r2SCAN+rVV10 predicts that O7 Ru2 V1 in No. 2 has an average volume per atom of 10.4 Å³ per atom. DFT-r2SCAN predicts that MgMn2Ga in I4/mmm has an average volume per atom of 15.7 Å³ per atom.